Calculated properties

Y₂Rh₂In in Immm by PBEsol+DMFT → max. long-lived d moment (PM state) 0.029 μ_B, max. d-shell μ_inst 1.179 μ_B, mass enhancement m*/m 1.045
Rh₄Ni₃Ge in I4/mmm by PBEsol+DMFT → max. long-lived d moment (PM state) 0.258 μ_B, max. d-shell μ_inst 1.232 μ_B, mass enhancement m*/m 1.489
L21 Co₂FeAl, Co-site In, on 1 of 16 sublattice sites by PBEsol+DMFT → max. long-lived d moment (PM state) 2.526 μ_B, max. d-shell μ_inst 2.744 μ_B
Zr₂Ru₃NiGe₃ in Amm2 by PBEsol+DMFT → max. long-lived d moment (PM state) 0.144 μ_B, max. d-shell μ_inst 1.489 μ_B, mass enhancement m*/m 1.189
W₂Mo₂Co in Cm by PBEsol+DMFT → max. long-lived d moment (PM state) 0.951 μ_B, max. d-shell μ_inst 1.737 μ_B, mass enhancement m*/m 1.848
La₃FeC₃ in Cmcm, (001)-oriented surface, t_film = 8.2 Å by PBEsol+DMFT → max. long-lived d moment (PM state) 0.815 μ_B, max. d-shell μ_inst 1.855 μ_B, mass enhancement m*/m 1.368
SmRh in Pm3̄m by PBEsol+DMFT → max. long-lived d moment (PM state) 0.099 μ_B, max. d-shell μ_inst 1.199 μ_B
Mo₃ReS₆Te₂ in Pmm2 by PBEsol+DMFT → max. long-lived d moment (PM state) 0.081 μ_B, max. d-shell μ_inst 1.751 μ_B
TiIrAl₃ in Pm3̄m by PBEsol+DMFT → max. long-lived d moment (PM state) 0.625 μ_B, max. d-shell μ_inst 1.756 μ_B
K₂H₆CoP₂O₈ in C2/m, O-site S (2-fold site), on 1 of 16 sublattice sites by PBEsol+DMFT → max. long-lived d moment (PM state) 2.890 μ_B, max. d-shell μ_inst 2.909 μ_B
Hf₅NiSb₃ in P6₃/mcm by PBEsol+DMFT → max. long-lived d moment (PM state) 0.066 μ_B, max. d-shell μ_inst 1.063 μ_B
RhAgP₂O₈ in C2/m, neutral O-site vacancy (site 2 of 3), supercell size: 36 atoms by PBEsol+DMFT → max. long-lived d moment (PM state) 0.052 μ_B, max. d-shell μ_inst 1.097 μ_B